| compound | symmetry | case | theory | remark | surface formation energy [J m⁻²] | experimental value |
|---|---|---|---|---|---|---|
| TiO2(B) | C2/m | (100) surface, 5.8 Å film | PBEsol+U | doubtful: it includes the strain energy of another functional's geometry | 0.6 | TiO2 (rutile, P42/mnm): mean surface energy = 2.2 J/m² (surface enthalpy) |
| bismuth oxyselenide | #139 | (1 0 1) face, t_film = 7.5 Å | GGA-PBE | - | 0.3 | - |
| zinc-blende gallium phosphide | - | (1 1 0) face, t_film = 11.7 Å | PBE+D3(BJ) | - | 1.0 | surface energy = 1.9 J/m² (zinc-blende, (110) face) |
| fcc iridium | - | (1 1 0) face, t_film = 8.2 Å | LDA | doubtful: it includes the strain energy of another functional's geometry | 3.4 | - |
| zinc-blende InAs | F-43m | (110) surface, 13.1 Å film | GGA-PBE | - | 0.4 | surface energy = 0.43 J/m² (single crystal, (110) face, indentation) |
| fluorite cadmium fluoride | - | (1 1 1) face, t_film = 15.9 Å | PBEsol+D3(BJ) | doubtful: it includes the strain energy of another functional's geometry | 0.6 | - |
| ordered Zr0.5Ti0.5Si | #31 | (1 0 0) face, t_film = 7.5 Å | PET-OMAD-S (machine-learned potential) | - | 2.0 | - |
| Ag3Pt | #221 | (1 1 1) face, t_film = 6.9 Å | LDA | - | 1.5 | - |
| RuFe2Ni | #123 | (1 1 0) face, t_film = 8.4 Å | GGA-PBE | - | 2.0 | - |
| W2MoSiGe5 | #5 | (0 0 1) face, t_film = 13.5 Å | GGA-PBE | doubtful: it includes the strain energy of another functional's geometry | 1.1 | - |
| AlTaO4 | I41md | (110) surface, 6.9 Å film | vdW-DF-C09 | doubtful: it includes the strain energy of another functional's geometry | 1.6 | - |
| ordered Ta0.5Nb0.5C | #187 | (11-20) face, t_film = 5.6 Å | GGA-PBE | - | 2.1 | - |
| Mo | Im-3m | (110) surface, 11.1 Å film | LDA (VWN) | doubtful: it includes the strain energy of another functional's geometry | 3.3 | Mo (Im-3m): mean surface energy = 1.96 J/m² (solid at melting point) |
| LuInO3 | #12 | (1 0 0) face, t_film = 5.8 Å | MACE-MPA-0 (machine-learned potential) | - | 0.8 | - |
| Hf4PdCd | C2/m | (100) surface, 17.8 Å film | r²SCAN | doubtful: it includes the strain energy of another functional's geometry | 2.9 | - |
| TiSi | Cmmm | (010) surface, 6.2 Å film | PET-OMAD-S (machine-learned potential) | - | 1.3 | - |